DFT results

Compound & Symmetry & Case & Theory & Remark & Calculated band-gap energy [eV] & expt. \\
\hline
selenium dioxide & I4$_{1}$/amd & - & HSE06+D3(BJ) & - & 0.83 & - \\
Cu$_{2}$SiSe$_{2}$Te & Imm2 & - & DFT (PBEsol) & doubtful: the gap is so narrow that the bands may be crossed or inverted & 0.09 & - \\
Rb$_{3}$NbO$_{8}$ & I$\bar{4}$2m & - & hybrid DFT (HSE06) & - & 4.64 & - \\
Mo$_{3}$Nb$_{7}$ & C2/m & - & HISS & - & 0.00 & - \\
Cs$_{6}$H$_{4}$ClF & C2/m & - & DSH & - & 5.61 & - \\
CeIr$_{3}$B & Pm$\bar{3}$m & - & DFT (r2SCAN) & - & 0.00 & - \\
C$_{2}$H$_{12}$F$_{6}$N$_{6}$Ti & C2/m & - & r²SCAN+rVV10 & - & 3.14 & - \\
NaHg$_{2}$GaSe$_{3}$S & Cm & - & DFT (LDA) & - & 0.41 & - \\
triniobium aluminide & P4/mmm & +1.5% shear deformation between [110] and [001] & DFT (PBEsol) & - & 0.00 & unstrained Nb3Al (Pm-3n): band gap = 0 eV (a metal, no gap) \\
TiTa$_{4}$Mo & F$\bar{4}$3m & - & DFT (r2SCAN) & - & 0.00 & - \\
Y$_{2}$PdMn$_{3}$Al$_{4}$ & P$\bar{4}$m2 & - & HSE12 & - & 0.00 & - \\
LiNbRuSi & F$\bar{4}$3m & - & GW (G0W0@r²SCAN) & - & 0.45 & - \\